First-principles data

crystal & space group & method & remark & energy of mixing from CsSrCl3 and CsBaCl3 in the P4/mbm structure [meV/atom] \\
\hline
tetragonal ordered CsBa$_{0.5}$Sr$_{0.5}$Cl$_{3}$ & P4/m & PBEsol & doubtful: the cell and its end members may not have kept one structure & 4.108 \\